Computed values

Within DFT (PBEsol), orthorhombic NiCu$_2$Al$_3$ in Fmm2, orthorhombic is found to have a DOS near E$_F$ (about ±0.2 eV) of 0.432 states/eV per atom.

monoclinic GeSi$_2$C$_2$Sn in Cm, monoclinic was studied in DFT (PBEsol), where its DOS near E$_F$ (about ±0.2 eV) equals 0.109 states/eV per atom.